Q: What does r²SCAN give for the point defect In_Al in tetragonal NbAl3 in I4/mmm, #139 (the lowest of the inequivalent sites)?
A: The Bader charge on In is -0.86 e, the magnetic moment on the In atom is 0 μ_B, the V_rel is 6.4 Å^3, the minimum In-Al distance is 2.77 Å and the minimum In-Nb distance is 2.92 Å.

Task: estimate the r²SCAN result for In diffusing by the vacancy mechanism in cubic CoSi2 in Fm-3m, #225 (on Si's site, paired with a vacancy of Si).
Answer: Bader charge of In in the lowest-energy configuration 0.58 e, magnetic moment of In in the lowest-energy state 0 μ_B, ΔV_rel (ground state) -1.2 Å^3, d_min(In-Co) in the lowest-energy configuration 2.48 Å and d_min(In-Si) in the lowest-energy configuration 2.71 Å

Q: What does r²SCAN give for migration of the In interstitial in orthorhombic Mo2C in Pbcn, #60 (axes a < c < b)?
A: The Bader charge on In at the saddle point is 0.28 e, the magnetic moment of In at the transition state is 0 μ_B, the relaxation volume at the saddle point is 21.4 Å^3, the shortest In–Mo separation in the transition-state geometry is 2.42 Å and the shortest In–C separation in the transition-state geometry is 2.75 Å.

Q: What does r2SCAN on r2SCAN+rVV10 geometries give for a surface In atom (bonded to 5 O, and to O of the adsorbate; 1.2 Å below the adsorbate-free surface's top heavy atom; one of 2 alike) beside intact adsorbed hexafluoroacetylacetone (enol) on bare bixbyite In2O3(111) (coverage 0.56 per nm²)?
A: The ground-state QTAIM charge of In is 1.95 e and the Bader charge on core-ionised In, counting the hole's positive charge is 2.37 e.

Q: What does r²SCAN give for In on C's site in TiC in Fm-3m?
A: The Bader charge on In is -0.02 e, the magnetic moment on the In atom is 0 μ_B, the V_rel is 17.6 Å^3, the minimum In-Ti distance is 2.46 Å and the minimum In-C distance is 3.06 Å.

Q: What does r2SCAN on r2SCAN+rVV10 geometries give for a surface In atom (bonded to 3 P, and to N of the adsorbate; 0.2 Å below the adsorbate-free surface's top heavy atom; one of 2 alike) beside reacted Sn(NMe2)4 (split into C6H18N3Sn (on In) and C2H6N (on P)) on bare InP(110) (coverage 0.68 per nm²) (remark: other products may be lower)?
A: The ground-state QTAIM charge of In is 1.05 e and the Bader charge on core-ionised In, counting the hole's positive charge is 1.21 e.

Q: What does r²SCAN give for S on As's site next to interstitial H in CuAu-I ordered InGaAs2 in P-4m2 (In and Ga in alternate (001) planes (the real alloy is mostly random), charge 0, atom: In with 1 S at 2.57 Å and 3 As at 2.61 to 2.63 Å, 2.6 Å from the defect)?
A: The In Bader charge q (ground state) is 0.81 e and the Δq_Bader(In) relative to the pristine bulk is 0.10 e.

Task: estimate the r2SCAN on r2SCAN+rVV10 geometries result for an In atom (in CH3In; bonded to C, and to 3 Pd of the surface) of reacted InMe3 (split into CH3In (on Pd) and 2 × CH3 (on Pd)) on bare Pd(111) (coverage 0.95 per nm²) (remark: other products may be lower).
Answer: ground-state QTAIM charge of In 0.93 e, Bader charge on core-ionised In, counting the hole's positive charge 1.00 e and extra electrons in the adsorbate's Bader volumes with the core hole relative to the ground state (overestimate of charge transfer) 0.94